Calculated properties

Formula & Method & Remark & Substitution energy E$_{sub}$ (Pt on the Si site, elemental solid reference states) [eV] \\
\hline
Si-terminated NiSi$_2$(111) slab with Pt substituted at one Si site 4.6 Å below the surface & RPBE on rescaled rev-vdW-DF2 geometries & the same calculation in rev-vdW-DF2 missed its lab check on pure metals & -0.65 \\